Simulation summary

crystal	space group	system	functional	result
ZrMoN2	P-6m2	+3% equibiaxial strain in (0001)	SevenNet-l3i5 (machine-learned potential)	cell volume per atom 12 Å^3/atom
BaSrHf2O6	P4/mmm	P4/mmm atomic arrangement with 67% mixed pairs	GGA-PBEsol	lattice parameter a 4.126 Å; cell parameter along the c axis 8.247 Å; ρ_calc 8.018 g/cc; nearest-neighbor distance averaged over all atoms 2.232 Å
In4TeS3	-	freestanding sheet, strained +1% along both in-plane axes	HSEsol	calculated minimum direct band gap 2.606 eV
TiW2NbO8	P2/m	+3% equibiaxial strain in (010)	GGA-PBE	mean density of states in a window of roughly ±0.4 eV centred on EF 0.460 states/eV per atom